DFT results

monoclinic YScTe$_{2}$Se$_{2}$ [C2/c, #15], temperature: 600, bands: hse06, carriers: electrons, doping: 19 / strained cells' levels (r2SCAN, without spin-orbit coupling) / electrons' deformation potential 5.5 eV
orthorhombic AgCu$_{3}$O$_{2}$ [Ibam, #72], temperature: 900, bands: hse06, carriers: electrons, doping: 19 / strained cells' levels (r2SCAN, without spin-orbit coupling) / electrons' deformation potential 5.5 eV
tetragonal LiAuGa$_{2}$Te$_{4}$ [I$\bar{4}$, #82] / strained cells' levels (r2SCAN, without spin-orbit coupling) / electrons' deformation potential 5.8 eV
LiNbO3-type ZnGeO3 [R3c], temperature: 300, bands: hse06, carriers: electrons, doping: 19 / strained cells' levels (r2SCAN, without spin-orbit coupling) / electrons' deformation potential 11.7 eV